Task: estimate the DFT (r2SCAN) result for Co3AgCu3 in R3m, #160.
Answer: cell parameter a 2.577 Å, cell length c 44.19 Å, volumetric mass density 9.320 g/cc, mean nearest-neighbour (NN) spacing 2.505 Å and shortest nearest-neighbor distance 2.462 Å

Q: What does DFT (r2SCAN) give for a N-on-O substitution (next to 2 Ir) in Ca2Ir2O7 in I4_1/amd, #141 (1/28 substitution)?
A: The cell parameter a is 7.208 Å, the cell length c is 10.19 Å, the mean dopant-site bond length (CN = 2) is 1.770 Å and the relative change in volume per atom is 0.234 %.

Q: What does r2SCAN+D3(BJ) give for a Ta-on-Zr substitution (site 2 of 2) in ZrSnS3Se in P3m1, #156 (1/6 substitution)?
A: The cell parameter a is 3.667 Å, the cell length c is 24.04 Å, the mean dopant-site bond length (CN = 6) is 2.542 Å and the relative change in volume per atom is -1.414 %.

Task: estimate the DFT (r2SCAN) result for a N-on-C substitution in lanthanum platinum borocarbide (LaPt2B2C) in I4/mmm, #139 (1/5 substitution).
Answer: cell parameter a 3.871 Å, cell length c 10.78 Å, mean dopant-site bond length (CN = 2) 1.431 Å and relative change in volume per atom -0.387 %